Computed values

* intermetallic LaYPd$_2$Ga$_2$ (P$\bar{3}$m1): r²SCAN bulk elastic modulus 83 GPa
* Er5S7 (C2/m): r²SCAN bulk elastic modulus 87 GPa
* sodium calcium lutetium hydride NaCaLuH$_6$ (P$\bar{6}$): r²SCAN bulk elastic modulus 52 GPa
* rhodium selenide Rh$_2$Se (Cmcm): r2SCAN+rVV10 bulk elastic modulus 67 GPa
* Zr3RhIrAuZn3 (P-6): r²SCAN bulk elastic modulus 151 GPa
* intermetallic TaNb$_4$Mo$_3$ (P4/mmm): r²SCAN bulk elastic modulus 213 GPa
* BaSrMgSbAs (Cmc2$_1$): r2SCAN+rVV10 bulk elastic modulus 37 GPa
* In2Se (P-3m1): r2SCAN+rVV10 bulk elastic modulus 36 GPa